One impact of a neutral 25 eV Ar atom on initially bare W(110), after adding 14.2 F per nm² (incident along the normal, aimed at a point 0.1 Å from the highest atom, which is F, on a line that passes 0.08 Å from F 1.6 Å above the top and 1.37 Å from W at the top, slab at 0 K, depths below the host's highest atom, negative above it) was studied in r²SCAN molecular dynamics (remark: one trajectory, not a mean), where its instantaneous depth of the bombarding particle 1.2 fs into the trajectory equals -4.80 angstrom, its instantaneous depth of the bombarding particle 7.1 fs into the trajectory equals -4.15 angstrom, its instantaneous depth of the bombarding particle 13 fs into the trajectory equals -3.51 angstrom, its instantaneous depth of the bombarding particle 20.5 fs into the trajectory equals -2.83 angstrom, its instantaneous depth of the bombarding particle 21.8 fs into the trajectory equals -2.74 angstrom and its instantaneous depth of the bombarding particle 48.7 fs into the trajectory equals -2.34 angstrom.
One impact of a neutral 35 eV Ar atom on uncovered MgO(100) substrate (incident along the normal, aimed at a point 0.1 Å from the middle of the widest gap between the top atoms, on a line that passes 1.40 Å from O at the top and 1.45 Å from Mg at the top, slab at 0 K, depths below the host's highest atom, negative above it) was studied in r²SCAN molecular dynamics (remark: one trajectory, not a mean), where its instantaneous depth of the bombarding particle 30.1 fs into the trajectory equals -0.44 angstrom, its instantaneous depth of the bombarding particle 44.3 fs into the trajectory equals 0.21 angstrom, its instantaneous depth of the bombarding particle 125 fs into the trajectory equals 0.08 angstrom, its instantaneous depth of the bombarding particle 152.3 fs into the trajectory equals -1.11 angstrom, its instantaneous depth of the bombarding particle 186 fs into the trajectory equals -2.98 angstrom and its instantaneous depth of the bombarding particle 207.9 fs into the trajectory equals -4.23 angstrom.
Within r²SCAN molecular dynamics, one impact of a neutral 50 eV Ar atom on low-quartz SiO<sub>2</sub>(0001) with 9.7 geminal silanols per square nanometre, in which 6.3 OH per square nanometre have been exchanged for Cl (incident along the normal, aimed at a point 0.1 Å from the highest Si atom, on a line that passes 1.97 Å from Cl 2.7 Å above the top and 1.32 Å from H 1.7 Å above the top, slab at 0 K, depths below the host's highest atom, negative above it) (remark: one trajectory, not a mean) is found to have an instantaneous depth of the bombarding particle 493.9 fs into the trajectory of -4.51 angstrom.
Within r²SCAN molecular dynamics, one impact of a neutral 50 eV Ar atom on clean Mo(110) (incident at 55° from the normal, on a line that passes 1.26 Å from Mo at the top and 1.00 Å from Mo at the top, slab at 0 K, depths below the host's highest atom, negative above it) (remark: one trajectory, not a mean) is found to have an instantaneous depth of the bombarding particle 78.8 fs into the trajectory of -4.26 angstrom.
Within r²SCAN molecular dynamics, one impact of a neutral 50 eV Ar atom on p(2×2) asymmetric-dimer model of clean Si(100) (incident along the normal, on a line that passes 1.31 Å from Si 0.7 Å below the top and 0.90 Å from Si 1.4 Å below the top, slab at 0 K, depths below the host's highest atom, negative above it) (remark: the slab is thin for this impact; one trajectory, not a mean) is found to have an instantaneous depth of the bombarding particle 0.8 fs into the trajectory of -2.82 angstrom, an instantaneous depth of the bombarding particle 5 fs into the trajectory of -2.17 angstrom, an instantaneous depth of the bombarding particle 9.2 fs into the trajectory of -1.52 angstrom, an instantaneous depth of the bombarding particle 13.5 fs into the trajectory of -0.87 angstrom, an instantaneous depth of the bombarding particle 17.9 fs into the trajectory of -0.23 angstrom and an instantaneous depth of the bombarding particle 23.2 fs into the trajectory of 0.40 angstrom.